Computed values

bare Co(0001), reaction Ru(tmm)(CO)3 → C7H5O3Ru* + H* (by C-H scission; Ru(tmm)(CO)3 = tricarbonyl(trimethylenemethane)ruthenium) at a full inhibitor layer of (dimethylamino)trimethylsilane (bound by SiMe3(NMe2) → SiC5H14N* + ½ H2; 2.0 per nm²), 1.47 nm² cell, gas at 10 Pa / transition-state theory on r2SCAN+rVV10 (remark: not checked against measurements; from a constrained structure, not a true saddle; the inhibitors move aside, over an unknown barrier; the top may be a constrained point on the way into the layer; with estimated vibrations) / lg(r_net / s⁻¹) per site, competing pathways excluded, T = 150 °C -1.7 / lg(r_net / s⁻¹) per site, competing pathways excluded, T = 250 °C -1.7 / lg(r_net / s⁻¹) per site, competing pathways excluded, T = 350 °C -1.7